{"formula": "amorphous Si3N4, surface groups: 4.3 NH2/nm² + 4.3 NH/nm²", "case": "reaction C5H7O2* + H2 → Hacac + H* at a full inhibitor layer of acetylacetone (enol) (bound by Hacac + NH2* → C5H7O2* + NH3; 3.4 per nm²), surface cell area 1.16 nm², p = 10 Pa", "xc": "transition-state theory on rev-vdW-DF2//r2SCAN+rVV10", "remark": "r2SCAN+rVV10 missed its lab check on layers' densities and losses; its edge-sharing tetrahedra may be unusually reactive; one patch of a glass that a learned potential made; the slab has a lower form", "E_a for desorption of the gaseous product (Arrhenius, 250 °C) [eV]": 0.49, "log10 of the rate coefficient for desorption of the gaseous product in s⁻¹ at 250 °C": 12.4}